Computed values

compound & symmetry & method & result \\
\hline
Ni3N & P6322 & r2SCAN meta-GGA & rms displacement at 298 K (Ni, c) 0.073 Å; rms displacement at 298 K (Ni, perpendicular to c) 0.074 Å; rms displacement at 298 K (N, c) 0.069 Å; rms displacement at 298 K (N, perpendicular to c) 0.070 Å \\
La2MgPdO6 & P21/c & r2SCAN meta-GGA & rms displacement at 298 K (La, a) 0.073 Å; rms displacement at 298 K (La, b) 0.074 Å; rms displacement at 298 K (La, c) 0.072 Å; rms displacement at 298 K (Mg, a) 0.069 Å; rms displacement at 298 K (Mg, b) 0.069 Å; rms displacement at 298 K (Mg, c) 0.070 Å \\
CTAS (Ca$_3$Al$_3$TaSi$_2$O$_{14}$) & - & r2SCAN meta-GGA & rms displacement at 298 K (Ca, c) 0.085 Å; rms displacement at 298 K (Ca, perpendicular to c) 0.103 Å; rms displacement at 298 K (Al, c) 0.069 Å; rms displacement at 298 K (Al, perpendicular to c) 0.076 Å; rms displacement at 298 K (Ta, c) 0.059 Å; rms displacement at 298 K (Ta, perpendicular to c) 0.069 Å \\
CoPtRuO$_6$ & P$\bar{3}$1c & r2SCAN+U & rms displacement at 298 K (O, c) 0.081 Å; rms displacement at 298 K (O, perpendicular to c) 0.074 Å \\
Na3NpO4 & Fmmm & r2SCAN meta-GGA & rms displacement at 298 K (O, a) 0.089 Å; rms displacement at 298 K (O, b) 0.094 Å; rms displacement at 298 K (O, c) 0.090 Å \\
Ruddlesden–Popper Ba$_3$Zr$_2$O$_7$ & - & r2SCAN meta-GGA & rms displacement at 298 K (Ba, c) 0.076 Å; rms displacement at 298 K (Ba, perpendicular to c) 0.090 Å; rms displacement at 298 K (Zr, c) 0.063 Å; rms displacement at 298 K (Zr, perpendicular to c) 0.056 Å; rms displacement at 298 K (O, c) 0.100 Å; rms displacement at 298 K (O, perpendicular to c) 0.108 Å \\
CrGeWO$_6$ & P4$_2$nm & r2SCAN+U & rms displacement at 298 K (Cr, c) 0.049 Å; rms displacement at 298 K (Cr, perpendicular to c) 0.052 Å; rms displacement at 298 K (Ge, c) 0.049 Å; rms displacement at 298 K (Ge, perpendicular to c) 0.054 Å; rms displacement at 298 K (W, c) 0.045 Å; rms displacement at 298 K (W, perpendicular to c) 0.049 Å \\
olivine-type CaYGaO4 & Pnma & r2SCAN meta-GGA & rms displacement at 298 K (Ca, a) 0.086 Å; rms displacement at 298 K (Ca, b) 0.073 Å; rms displacement at 298 K (Ca, c) 0.076 Å; rms displacement at 298 K (Y, a) 0.063 Å; rms displacement at 298 K (Y, b) 0.070 Å; rms displacement at 298 K (Y, c) 0.069 Å \\
Y$_4$Te$_2$SeS$_4$ & C2/m & r2SCAN+rVV10 & rms displacement at 298 K (Y, a) 0.087 Å; rms displacement at 298 K (Y, b) 0.090 Å; rms displacement at 298 K (Y, c) 0.087 Å; rms displacement at 298 K (Te, a) 0.106 Å; rms displacement at 298 K (Te, b) 0.099 Å; rms displacement at 298 K (Te, c) 0.106 Å \\
CaSmCuO$_3$Cl & P4/nmm & r2SCAN meta-GGA & rms displacement at 298 K (O, c) 0.114 Å; rms displacement at 298 K (O, perpendicular to c) 0.083 Å; rms displacement at 298 K (Cl, c) 0.107 Å; rms displacement at 298 K (Cl, perpendicular to c) 0.114 Å \\
TcCl$_4$ & Pbca & r2SCAN+rVV10 & rms displacement at 298 K (Tc, a) 0.102 Å; rms displacement at 298 K (Tc, b) 0.126 Å; rms displacement at 298 K (Tc, c) 0.119 Å; rms displacement at 298 K (Cl, a) 0.136 Å; rms displacement at 298 K (Cl, b) 0.155 Å; rms displacement at 298 K (Cl, c) 0.149 Å \\
Nd$_2$Cu$_2$O$_5$ & Pbam & r2SCAN meta-GGA & rms displacement at 298 K (Nd, a) 0.083 Å; rms displacement at 298 K (Nd, b) 0.072 Å; rms displacement at 298 K (Nd, c) 0.069 Å; rms displacement at 298 K (Cu, a) 0.074 Å; rms displacement at 298 K (Cu, b) 0.075 Å; rms displacement at 298 K (Cu, c) 0.056 Å \\
BaSi6ON8 & Imm2 & r2SCAN meta-GGA & rms displacement at 298 K (O, a) 0.091 Å; rms displacement at 298 K (O, b) 0.053 Å; rms displacement at 298 K (O, c) 0.087 Å; rms displacement at 298 K (N, a) 0.067 Å; rms displacement at 298 K (N, b) 0.073 Å; rms displacement at 298 K (N, c) 0.066 Å \\
SrAl$_4$Sb$_2$O$_{12}$ & I4/m & r2SCAN meta-GGA & rms displacement at 298 K (Sr, c) 0.117 Å; rms displacement at 298 K (Sr, perpendicular to c) 0.112 Å; rms displacement at 298 K (Al, c) 0.054 Å; rms displacement at 298 K (Al, perpendicular to c) 0.062 Å; rms displacement at 298 K (Sb, c) 0.045 Å; rms displacement at 298 K (Sb, perpendicular to c) 0.055 Å \\
GaSiAsSe & P3m1 & r2SCAN+rVV10 & rms displacement at 298 K (Ga, c) 0.121 Å; rms displacement at 298 K (Ga, perpendicular to c) 0.100 Å; rms displacement at 298 K (Si, c) 0.119 Å; rms displacement at 298 K (Si, perpendicular to c) 0.091 Å; rms displacement at 298 K (As, c) 0.118 Å; rms displacement at 298 K (As, perpendicular to c) 0.091 Å \\
Ba$_2$Ca$_2$BiSbO & I4mm & r2SCAN+rVV10 & rms displacement at 298 K (Sb, c) 0.097 Å; rms displacement at 298 K (Sb, perpendicular to c) 0.092 Å; rms displacement at 298 K (O, c) 0.125 Å; rms displacement at 298 K (O, perpendicular to c) 0.097 Å \\
BaFeF4 & Cmc21 & r2SCAN+U & rms displacement at 298 K (Ba, a) 0.084 Å; rms displacement at 298 K (Ba, b) 0.132 Å; rms displacement at 298 K (Ba, c) 0.120 Å; rms displacement at 298 K (Fe, a) 0.085 Å; rms displacement at 298 K (Fe, b) 0.091 Å; rms displacement at 298 K (Fe, c) 0.099 Å \\
Ti$_4$GeSi$_7$ & I2$_1$2$_1$2$_1$ & r2SCAN meta-GGA & rms displacement at 298 K (Ti, a) 0.060 Å; rms displacement at 298 K (Ti, b) 0.054 Å; rms displacement at 298 K (Ti, c) 0.054 Å; rms displacement at 298 K (Ge, a) 0.072 Å; rms displacement at 298 K (Ge, b) 0.063 Å; rms displacement at 298 K (Ge, c) 0.067 Å \\
hexagonal perovskite Ba$_5$Nb$_4$O$_{15}$ & - & r2SCAN meta-GGA & rms displacement at 298 K (Ba, c) 0.083 Å; rms displacement at 298 K (Ba, perpendicular to c) 0.083 Å; rms displacement at 298 K (Nb, c) 0.059 Å; rms displacement at 298 K (Nb, perpendicular to c) 0.064 Å; rms displacement at 298 K (O, c) 0.089 Å; rms displacement at 298 K (O, perpendicular to c) 0.093 Å \\
MgMn$_2$O$_4$ & Imma & r2SCAN+U & rms displacement at 298 K (Mg, a) 0.071 Å; rms displacement at 298 K (Mg, b) 0.069 Å; rms displacement at 298 K (Mg, c) 0.073 Å; rms displacement at 298 K (Mn, a) 0.063 Å; rms displacement at 298 K (Mn, b) 0.070 Å; rms displacement at 298 K (Mn, c) 0.064 Å \\
Ba$_3$CoTa$_2$O$_9$ & P$\bar{3}$m1 & r2SCAN+U & rms displacement at 298 K (O, c) 0.083 Å; rms displacement at 298 K (O, perpendicular to c) 0.083 Å \\
alpha-NaCoO$_2$ & - & r2SCAN+U & rms displacement at 298 K (Na, c) 0.079 Å; rms displacement at 298 K (Na, perpendicular to c) 0.082 Å; rms displacement at 298 K (Co, c) 0.054 Å; rms displacement at 298 K (Co, perpendicular to c) 0.046 Å; rms displacement at 298 K (O, c) 0.064 Å; rms displacement at 298 K (O, perpendicular to c) 0.060 Å \\
Y$_2$SiO$_4$(CO$_3$) & P$\bar{1}$ & r2SCAN meta-GGA & rms displacement at 298 K (C, a) 0.070 Å; rms displacement at 298 K (C, b) 0.070 Å; rms displacement at 298 K (C, c) 0.072 Å; rms displacement at 298 K (O, a) 0.080 Å; rms displacement at 298 K (O, b) 0.085 Å; rms displacement at 298 K (O, c) 0.086 Å \\
Zr$_2$MoO$_4$(PO$_4$)$_2$ & Pbcn & r2SCAN meta-GGA & rms displacement at 298 K (Zr, a) 0.076 Å; rms displacement at 298 K (Zr, b) 0.075 Å; rms displacement at 298 K (Zr, c) 0.075 Å; rms displacement at 298 K (Mo, a) 0.105 Å; rms displacement at 298 K (Mo, b) 0.072 Å; rms displacement at 298 K (Mo, c) 0.070 Å \\